transition-state theory on r²SCAN+rVV10 run on clean TiN(100), reaction [C4H9S]* + HfCl4 → Cl* + [C4H9S]HfCl3 at a full inhibitor layer of butanethiol (bound by BuSH → C4H9S* + ½ H2; 5.6 per nm²), less one molecule per cell,, 1.78 nm² cell, gas at 10 Pa (remark: not checked against measurements; from a constrained structure, not a true saddle; in the adsorbed product the ligand only bridges to the surface; other bonds change too; the constraint may raise the top; the products lie above the transition state; the reference layer relaxed to a lower form; with estimated vibrations) finished: log kb (base 10, backward reaction, s⁻¹) at 250 °C = 8.2
transition-state theory on HSE06-D3(BJ)//r²SCAN+rVV10 run on amorphous Si₃N₄ with 4.3 NH₂ and 4.3 NH per 100 Å² of surface, reaction N-H* + PCl3 → N-PCl2* + HCl, 1.16 nm² cell, gas at 10 Pa (remark: r2SCAN+rVV10 missed its lab check on sticking probabilities; its edge-sharing tetrahedra may be unusually reactive; one patch of a glass that a learned potential made; the adsorbed by-product has given its proton to another atom; the slab has a lower form) finished: log kb (base 10, backward reaction, s⁻¹) at 250 °C = -3.0
transition-state theory on rev-vdW-DF2//r²SCAN+rVV10 run on clean W(110), reaction MoOCl4 → MoOCl3* + Cl* at a full inhibitor layer of butylphosphonic acid (bound by BuPO3H2 → PC4H10O3* + ½ H2; 5.4 per nm²), 1.48 nm² cell, gas at 10 Pa (remark: not checked against measurements; each molecule is taken to wait as the bound ion; from a constrained structure, not a true saddle; includes a rearrangement of the surface; the inhibitors move aside, over an unknown barrier; the top may be a constrained point on the way into the layer; with estimated vibrations) finished: log kb (base 10, backward reaction, s⁻¹) at 400 °C = 9.0
transition-state theory on optB88-vdW//r²SCAN+rVV10 run on clean Ru(0001), reaction Ru(EtCp)(NC4H4) → C11H12NRu* + H* (by C-H scission; Ru(EtCp)(NC4H4) = (ethylcyclopentadienyl)(pyrrolyl)ruthenium), 1.01 nm² cell, gas at 10 Pa (remark: r2SCAN+rVV10 missed its lab check on sticking probabilities; crowded by its periodic images; with estimated vibrations) finished: log kb (base 10, backward reaction, s⁻¹) at 250 °C = 7.7, log10 of the reactive sticking probability at 250 °C = 0.0
transition-state theory on ωB97M-V//r²SCAN+rVV10 run on amorphous SiO2 with 4.1 OH per nm², reaction O-H* + Hf(OtBu)4 → O-Hf(OtBu)3* + tBuOH (Hf(OtBu)4 = tetrakis(tert-butoxo)hafnium) at a full inhibitor layer of bis(dimethylamino)dimethylsilane (bound by SiMe2(NMe2)2 + H* → SiC4H12N* + C2H7N; 2.1 per nm²), 1.45 nm² cell, gas at 10 Pa (remark: not checked against measurements; one patch of a glass that a learned potential made; the slab has a lower form; with estimated vibrations) finished: log kb (base 10, backward reaction, s⁻¹) at 250 °C = 4.9, log10 k_des (k_des in s⁻¹) for the gaseous product at 250 °C = 11.7, log10 of the reactive sticking probability at 250 °C = -13.0
transition-state theory on optB88-vdW//r²SCAN+rVV10 run on a-Al₂O₃ with a surface OH coverage of 7.2 per nm², reaction [C6H5N]H* + Mo(NtBu)2(NMe2)2 → [C6H5N]Mo(NtBu)2(NMe2)* + HNMe2 (Mo(NtBu)2(NMe2)2 = bis(tert-butylimido)bis(dimethylamido)molybdenum) at a full inhibitor layer of aniline (bound by aniline + OH* → C6H6N* + H2O; 4.5 per nm²), less one molecule per cell,, 1.11 nm² cell, gas at 10 Pa (remark: not checked against measurements; one patch of a glass that a learned potential made; the slab has a lower form; with estimated vibrations) finished: log kb (base 10, backward reaction, s⁻¹) at 250 °C = 8.9, log10 of the reactive sticking probability at 250 °C = -25.7
transition-state theory on r²SCAN+rVV10 run on clean Mo(110), reaction Mo(NtBu)2(NMe2)2 → Mo(NtBu)2(NMe2)* + NMe2* (Mo(NtBu)2(NMe2)2 = bis(tert-butylimido)bis(dimethylamido)molybdenum) at a full inhibitor layer of trimethoxy(propyl)silane (bound by Si(nPr)(OMe)3 → SiC5H13O2* + CH2O* + ½ H2; 2.0 per nm²), 1.54 nm² cell, gas at 10 Pa (remark: not checked against measurements; a product has no bond to the surface, and might desorb; the inhibitors move aside, over an unknown barrier; with estimated vibrations) finished: log kb (base 10, backward reaction, s⁻¹) at 250 °C = 0.9
transition-state theory on HSE06-D3(BJ)//r²SCAN+rVV10 run on amorphous HfO2 with 6.7 OH per nm², reaction [C6H13S]* + HfCl4 → Cl* + [C6H13S]HfCl3 at a full inhibitor layer of hexanethiol (bound by HexSH + OH* → C6H13S* + H2O; 4.2 per nm²), 1.19 nm² cell, gas at 10 Pa (remark: not checked against measurements; from a constrained structure, not a true saddle; in the adsorbed product the ligand only bridges to the surface; one patch of a glass that a learned potential made; other bonds change too; the top may be a constrained point on the way into the layer; with estimated vibrations) finished: log kb (base 10, backward reaction, s⁻¹) at 250 °C = 4.9